DFT results

## W6Fe7 mu phase
LDA results
total magnetic moment per atom: 0.3 μ_B/atom

## VPtSSe3 (space group P3m1), cell parameters taken from TaPtSSe3
rVV10 results
total magnetic moment per atom: 0.2 μ_B/atom

## LaRhNiSnSb (space group P4/nmm)
PET-OMat-S (machine-learned potential) results
volume per atom: 21 Å³/atom

## HfZr5C3N3 (space group Cm), -2.4% biaxial strain in the (001) plane
PET-MAD-S 1.6 (machine-learned potential) results
E(ε) − E(0): 22.09 meV per atom
average in-plane stress (tensile positive): -12.31 GPa

## Rb3RhH6 (space group Fm-3m)
LDA results
calculated minimum direct band gap: 3.027 eV

## 4H-Ag (space group P63/mmc), +1% uniaxial strain along [11-20]
PBEsol results
electronic density of states near the Fermi level (within about 0.2 eV): 0.271 states/eV per atom
mean magnitude of the group velocity on the Fermi surface: 13.67 10⁵ m/s
E(ε) − E(0): 0.207 meV per atom
uniaxial stress σ (positive in tension): 0.602 GPa

## Al2Co5Ni (space group I4/mmm)
LDA results
heat of formation: -0.2 eV atom⁻¹

## In4AlP4Sb (space group Imm2), (001)-plane biaxial strain: +3%
r²SCAN results
optical transition energy (median): 4.125 eV
E(ε) − E(0): 12.80 meV per atom
average in-plane stress (tensile positive): 2.542 GPa